First-principles data

r2SCAN run on Au in Fm-3m, in tension along [111], other stresses relaxed (remark: past the first instability in r2SCAN) finished: d(Au–Au) (most elongated Au–Au bond, tensile strain ε = 5%) = 2.998 Å